H/Si(111) (initially one H atop each surface Si) with 5.2 × 10¹⁴ cm⁻² of the H replaced by I, recoil ejection of I from the surface, 3.7 eV I recoil perpendicular to and away from the surface, outermost site, 1 I–Si surface bond, cell area 1.15 nm², 0 K, one run
functional: r²SCAN molecular dynamics
elevation of I relative to its starting height at an elapsed time of 22.79 fs: 0.52 Å
elevation of I relative to its starting height at an elapsed time of 49.19 fs: 1.04 Å
elevation of I relative to its starting height at an elapsed time of 79.99 fs: 1.51 Å
elevation of I relative to its starting height at an elapsed time of 123.99 fs: 2.01 Å
elevation of I relative to its starting height at an elapsed time of 183.39 fs: 2.51 Å